| Formula | System | Theory | Remark | Result |
|---|---|---|---|---|
| amorphous In-Ga-Zn oxide (In:Ga:Zn = 1:2:1) | O atom (bonded to 2 Ga and 1 Zn; 3.68 Å from the defect) at an O vacancy holding two H (charge +2; as one H on metal and a hydroxyl; the missing O was bonded to 2 Ga and 1 Zn; nearest metals Ga at 1.6 Å, Zn at 2.7 Å, Ga at 2.8 Å, Ga at 2.8 Å and Ga at 3.1 Å) | LAK on r²SCAN geometries | such values missed their lab check; a learned potential made the glass | NQCC C_Q for ¹⁷O 4.73 MHz |
| wurtzite AlN | Ge–N defect pair (Ge_Al–N_i), charge +1, spin 1/2, about Cs symmetry, nucleus: Al with 4 N at 1.84 to 1.88 Å, 2.54 Å from the atom with the most spin, mean of 2 alike | HSE06 | the isotropic part lacks core polarization | smallest-magnitude principal component of A(²⁷Al) 46.7 MHz; intermediate-magnitude principal value of the ²⁷Al hyperfine tensor 47.2 MHz; largest-magnitude principal value of the ²⁷Al hyperfine tensor 72.2 MHz |